Calculated properties

Compound  Space group  Theory  Result
NpAm6O12  R-3, No. 148  r2SCAN+U  per-atom electron population of the occupied Np(6d) states 1.5; normalized first moment of the occupied Np 6d projected density of states about E_F -5.05 eV; per-atom electron population of the occupied Np(5f) states 3.6; normalized first moment of the occupied Np 5f projected density of states about E_F -2.41 eV; per-atom electron population of the occupied Am(6d) states 1.2; normalized first moment of the occupied Am 6d projected density of states about E_F -4.56 eV
Cs3MnCl7  P4/mbm, No. 127  r2SCAN+U+rVV10  per-atom electron population of the occupied Cs(5p) states 6.0; barycentre of the filled part of the Cs 5p band referenced to the valence band edge E_v -6.22 eV; per-atom electron population of the occupied Mn(3d) states 5.0; barycentre of the filled part of the Mn 3d band referenced to the valence band edge E_v -4.20 eV; per-atom electron population of the occupied Cl(3p) states 5.5; barycentre of the filled part of the Cl 3p band referenced to the valence band edge E_v -1.62 eV
Cs2MnVBr6  Fm-3m, No. 225  r2SCAN+U+rVV10  per-atom electron population of the occupied Cs(5p) states 6.0; barycentre of the filled part of the Cs 5p band referenced to the valence band edge E_v -7.52 eV; per-atom electron population of the occupied Mn(3d) states 5.2; barycentre of the filled part of the Mn 3d band referenced to the valence band edge E_v -4.26 eV; per-atom electron population of the occupied V(3d) states 3.6; barycentre of the filled part of the V 3d band referenced to the valence band edge E_v -0.86 eV
La2Ni4RhGe3  P-4m2, No. 115  DFT-r2SCAN  per-atom electron population of the occupied La(5d) states 2.3; normalized first moment of the occupied La 5d projected density of states about E_F -2.77 eV; per-atom electron population of the occupied La(4f) states 0.2; normalized first moment of the occupied La 4f projected density of states about E_F -1.89 eV; per-atom electron population of the occupied Ni(3d) states 8.8; normalized first moment of the occupied Ni 3d projected density of states about E_F -1.96 eV
MoNi3Pd3  P63/m, No. 176  DFT-r2SCAN  per-atom electron population of the occupied Mo(4d) states 5.2; normalized first moment of the occupied Mo 4d projected density of states about E_F -3.32 eV; per-atom electron population of the occupied Ni(3d) states 8.8; normalized first moment of the occupied Ni 3d projected density of states about E_F -1.84 eV; per-atom electron population of the occupied Pd(4d) states 9.3; normalized first moment of the occupied Pd 4d projected density of states about E_F -3.41 eV
CeP2  P21/c  DFT-r2SCAN  per-atom electron population of the occupied Ce(5d) states 2.1; normalized first moment of the occupied Ce 5d projected density of states about E_F -3.38 eV; per-atom electron population of the occupied Ce(4f) states 1.2; normalized first moment of the occupied Ce 4f projected density of states about E_F -0.40 eV; per-atom electron population of the occupied P(3p) states 3.5; normalized first moment of the occupied P 3p projected density of states about E_F -3.34 eV
LaCoIr2Ga4  R-3m, No. 166  DFT-r2SCAN  per-atom electron population of the occupied La(5d) states 2.1; normalized first moment of the occupied La 5d projected density of states about E_F -2.11 eV; per-atom electron population of the occupied La(4f) states 0.1; normalized first moment of the occupied La 4f projected density of states about E_F -1.56 eV; per-atom electron population of the occupied Co(3d) states 7.9; normalized first moment of the occupied Co 3d projected density of states about E_F -1.86 eV
Na2TlScI6  R3, No. 146  r2SCAN+rVV10  per-atom electron population of the occupied Tl(6s) states 2.0; barycentre of the filled part of the Tl 6s band referenced to the valence band edge E_v -3.91 eV; per-atom electron population of the occupied Tl(6p) states 1.0; per-atom electron population of the occupied Sc(3d) states 1.6; per-atom electron population of the occupied I(5p) states 5.4; barycentre of the filled part of the I 5p band referenced to the valence band edge E_v -1.54 eV